orthorhombic LuFeO3 [Pnma] | DFT (r2SCAN) | bulk modulus: 198 GPa
BaTe2O6 [Cmcm] | G₀W₀@r²SCAN | calculated band gap by G0W0: 4.10 eV